{"formula": "orthorhombic C4 Fe1 Tm2", "sg": "Ibam, No. 72", "xc": "r2SCAN", "electrons per atom (filled shells, Tm 5d)": 1.9, "band centre from the Fermi level (filled shells, Tm 5d) [eV]": -4.06, "electrons per atom (filled shells, Fe 3d)": 6.8, "band centre from the Fermi level (filled shells, Fe 3d) [eV]": -2.20, "electrons per atom (filled shells, C 2p)": 3.2, "band centre from the Fermi level (filled shells, C 2p) [eV]": -4.90}
{"formula": "hexagonal Ga3 Pt2 Rh1 Sc3", "sg": "P6̄2m, No. 189", "xc": "r2SCAN", "mean Bader charge (Sc) [e]": 1.63, "mean Bader charge (Rh) [e]": -1.21, "mean Bader charge (Pt) [e]": -1.82, "mean Bader charge (Ga) [e]": -0.02}
{"formula": "monoclinic Cr1 O3 Si1", "sg": "C2/c, No. 15", "xc": "r2SCAN+U", "hole mass (along b) [m_e]": 4.8, "hole mass (along a) [m_e]": 4.9}
{"formula": "monoclinic Fe1 Se1 Y3", "sg": "P2₁/m, No. 11", "xc": "r2SCAN", "mean Bader basin volume (Y) [Å³]": 21.7, "mean Bader basin volume (Fe) [Å³]": 26.3, "mean Bader basin volume (Se) [Å³]": 32.1}